Calculated properties

Formula; Symmetry; Functional; Result
HfMgBa₂S₅; Cmc2₁; HSE06; "theoretical smallest direct gap 2.22 eV; bandgap calculated with spin–orbit coupling (SOC) 2.09 eV; theoretical direct band gap with SOC 2.20 eV"
WCe₄O₁₀; I4/m; r2SCAN+U; J_s 0.12 T